Compound, Theory, Remark, Result
interface between IrSi and In₂AsP (001), r²SCAN with HSE06 band edges, this method failed a lab check: a barrier's change between two contacts on one III–V crystal; this method failed a lab check: a barrier's change between two nitrides or other such compounds on Si or Ge, Schottky barrier height for electrons 0.05 eV; Schottky barrier height for holes 0.70 eV
"Al₀.₁₂₅In₀.₈₇₅P/Ga₀.₁₂₅Al₀.₈₇₅As heterojunction, (001) orientation, at the in-plane lattice constant of GaP₀.₆₈₇₅Sb₀.₃₁₂₅", HSE06 with spin–orbit coupling, -, conduction-band edge of the second layer above that of the first layer 0.175 eV; valence-band edge of the first layer above that of the second layer 0.065 eV; calculated band gap E_g of the first layer 1.717 eV; calculated band gap E_g of the second layer 1.957 eV
cubic CdSe (110)/PbSe (110) junction, r²SCAN+rVV10, -, work of separation W_sep 0.79 J/m2; closest atomic contact across the interface 2.68 Å; interfacial dipole 0.47 eV
film of amorphous Ga₀.₆Sr₀.₄O₁.₃ on 4H-SiC, dielectric-dependent PBE0, a learned potential made the glass, calculated forbidden gap width of the dielectric 5.011 eV